Calculated properties

An O atom (bonded to 3 In; 2.84 Å from the defect) at interstitial H (charge -1; as H on metal; nearest metals In at 1.8 Å, In at 1.9 Å, In at 2.6 Å, Zn at 3.2 Å and In at 3.6 Å) in a-InGaZnO4 model prepared by cooling at 270 K/ps was studied in HSE06 on r2SCAN geometries (remark: such values missed their lab check; a learned potential made the glass; usually not the lowest form at this charge), where its quadrupole coupling C_Q of ¹⁷O equals 4.61 MHz.